Computed values

MgY3Ga2 (P4/mmm, #123) by PBEsol => minimum optical phonon frequency ω_min at the Γ point (imaginary modes negative) 82.02 cm^-1
Zr4Ru8SnGe3 (Pm-3m, #221) by PET-OMat-S (machine-learned potential) => minimum optical phonon frequency ω_min at the Γ point (imaginary modes negative) 131.5 cm^-1
ScWN3 (R3c, #161) by PET-OMat-S (machine-learned potential) => minimum optical phonon frequency ω_min at the Γ point (imaginary modes negative) 166.1 cm^-1
Fe3CoNi12 (P4/mmm, #123) by EAM (force field) => minimum optical phonon frequency ω_min at the Γ point (imaginary modes negative) 83.93 cm^-1
RuGa2 (P4/mmm, #123) by PBEsol => minimum optical phonon frequency ω_min at the Γ point (imaginary modes negative) 132.9 cm^-1
Mn2CuIn (F-43m, #216) by SevenNet-l3i5 (machine-learned potential) => minimum optical phonon frequency ω_min at the Γ point (imaginary modes negative) 139.1 cm^-1
C6H4S4 (P-1), at 0.5 GPa by rVV10 => minimum optical phonon frequency ω_min at the Γ point (imaginary modes negative) 27.47 cm^-1
In6AlPSb6 (Imm2, #44) by SevenNet-0 (machine-learned potential) => minimum optical phonon frequency ω_min at the Γ point (imaginary modes negative) 26.41 cm^-1
Ni7Cu2 (P-62m, #189) by PBEsol => minimum optical phonon frequency ω_min at the Γ point (imaginary modes negative) 30.52 cm^-1
Nb2P3 (C2/m, #12) by PET-OMat-S (machine-learned potential) => minimum optical phonon frequency ω_min at the Γ point (imaginary modes negative) 82.81 cm^-1
MnFe4Al3 (P4/mmm, #123) by HSE06 (remark: doubtful: it relaxed to a cell whose proportions differ from the given one's by over 8%) => minimum optical phonon frequency ω_min at the Γ point (imaginary modes negative) 94.28 cm^-1
Zr2NbMo3 (R-3m, #166) by PBEsol => minimum optical phonon frequency ω_min at the Γ point (imaginary modes negative) 158.0 cm^-1
Nb2Ti3Si4 (P21/c, #14) by PET-OMAD-S (machine-learned potential) => minimum optical phonon frequency ω_min at the Γ point (imaginary modes negative) 140.5 cm^-1
Hf2FeIn (P4/mmm, #123) by PET-OMat-S (machine-learned potential) => minimum optical phonon frequency ω_min at the Γ point (imaginary modes negative) 68.94 cm^-1
HoLa2O4Cl (P4/mmm, #123) by SevenNet-0 (machine-learned potential) => minimum optical phonon frequency ω_min at the Γ point (imaginary modes negative) 25.59 cm^-1
USbAs (P4/nmm, #129) by PBEsol => minimum optical phonon frequency ω_min at the Γ point (imaginary modes negative) 50.59 cm^-1
YbMn2Sn2 (I4/mmm, #139) by PBEsol (remark: not the ground state) => minimum optical phonon frequency ω_min at the Γ point (imaginary modes negative) 67.50 cm^-1
TaPd6Sb (P4/mmm, #123) by HSE12s => minimum optical phonon frequency ω_min at the Γ point (imaginary modes negative) 76.55 cm^-1
LuSbO4 (I41/a, #88) by MACE-MPA-0 (machine-learned potential) => minimum optical phonon frequency ω_min at the Γ point (imaginary modes negative) 49.59 cm^-1
TaNbS8 (P422, #89) by PET-OMat-S (machine-learned potential) => minimum optical phonon frequency ω_min at the Γ point (imaginary modes negative) 117.6 cm^-1
VRu2WN4 (P3m1, #156) by PET-OMat-S (machine-learned potential) => minimum optical phonon frequency ω_min at the Γ point (imaginary modes negative) -135.8 cm^-1
CH3N3O2Se (P-1, #2) by rVV10 => minimum optical phonon frequency ω_min at the Γ point (imaginary modes negative) 50.99 cm^-1
TaO2 (I41/a, #88), under +3% shear between [110] and [001] by MACE-MPA-0 (machine-learned potential) => minimum optical phonon frequency ω_min at the Γ point (imaginary modes negative) 52.59 cm^-1
Na4IrS4 (C2/m) by HSE06 (remark: not the ground state) => minimum optical phonon frequency ω_min at the Γ point (imaginary modes negative) -219.8 cm^-1